interstitial H in amorphous In-Hf-Zn oxide (In:Hf:Zn = 3:1:2) was studied in HSE06 (relaxed in HSE06) (remark: a learned potential made the glass; not checked against measurements; leaves out levels buried in the valence band; some of its traps are shallow in r2SCAN, and may ionise in a larger cell), where its σ over sites of the occupied KS defect-level energy (q = -1, OH beside two trapped electrons) equals 0.33 eV.